formula; space group; case; method; remark; defect formation energy [eV]
As1 Si1; -; neutral Si vacancy defect (Vac_Si) (site 2 of 3) in a sheet, As-rich limit, 36-atom supercell; mBEEF; doubtful: it includes the strain energy of another functional's geometry; 2.2
trigonal Al2 Se3; P3m1; neutral Se vacancy defect (Vac_Se) (site 2 of 3), Se-rich limit, 45-atom supercell; MACE-MPA-0 (machine-learned potential); doubtful: it includes the strain energy of another functional's geometry; 3.0
monoclinic S5 Te3 Zn8; Cm; neutral S vacancy defect (Vac_S) (site 4 of 5), supercell size: 32 atoms, reference: pure elements; PBEsol; doubtful: it relaxed to a cell whose proportions differ from the given one's by over 8%; 3.5
CrRh4Ga3; R-3m; neutral Rh-on-Ga antisite (8-fold site), 32-atom cell, from the pure elements; r²SCAN; -; 2.3
trigonal Hf1 Nb1 Pt1 S6; P3m1; neutral Li interstitial defect (Li_i), supercell size: 36 atoms, reference: pure elements; LDA; doubtful: it includes the strain energy of another functional's geometry; -2.2
ScHfN2; P63/mmc; neutral Sc-on-Hf antisite, 32-atom cell, from the pure elements; PET-MAD-S 1.6 (machine-learned potential); -; -0.4
trigonal Ag2 Au3 In4; P3m1; neutral Ag-on-Au antisite (Ag_Au) (next to 1 Ag and 7 In), supercell size: 36 atoms, reference: pure elements; LDA; doubtful: it includes the strain energy of another functional's geometry; 0.6
orthorhombic Ca6 Ga1 Zn5; Cmmm; neutral Zn vacancy defect (Vac_Zn) (site 1 of 3), supercell size: 36 atoms, reference: pure elements; HSE06; doubtful: it includes the strain energy of another functional's geometry; 0.6
hexagonal Bi1 C2 Hf4 Sn1; P-6m2; neutral Bi-on-Sn antisite (Bi_Sn), supercell size: 32 atoms, reference: pure elements; MACE-MPA-0 (machine-learned potential); -; 0.7
tetragonal Ge2 Nb1 Ti2; P4/mbm; neutral Ti vacancy defect (Vac_Ti), supercell size: 40 atoms, reference: pure elements; HSE06; doubtful: it includes the strain energy of another functional's geometry; 3.5
tetragonal Cr3 Mo2 N4 Ta3; P4mm; neutral Ta vacancy defect (Vac_Ta) (site 3 of 3), supercell size: 48 atoms, reference: pure elements; r2SCAN+rVV10; doubtful; 3.7
Sc2IrCu; P4/mmm; neutral Ir vacancy, 32-atom cell, from the pure elements; MACE-MPA-0 (machine-learned potential); -; 2.3